First-principles data

NiCu [C2/m], +3.6% shear strain between [001] and [010]
functional: PW91
average DOS within approximately ±0.2 eV of the Fermi level: 1.082 states/eV per atom
average v$_F$: 2.376 10⁵ m/s
spin polarisation near the Fermi level: -42.36 %
max. atomic spin moment m$_s$: 0.221 μB

NiAuAg6In4 [Cm], +2% biaxial strain in the (010) plane, other dimensions held
functional: LDA
calculated band gap E$_g$: 0.00 eV